DFT results

* InAl2S3 (C2/m): r2SCAN+rVV10 calculated energy gap 1.90 eV
* tetragonal B2AsBi (P-4m2): DFT (LDA) calculated energy gap 0.29 eV
* magnesite (MgCO3) (R-3c): DD-r2SCANH calculated energy gap 9.47 eV
* tetragonal CaCu2SiO4 (I-42m): HSEsol calculated energy gap 2.08 eV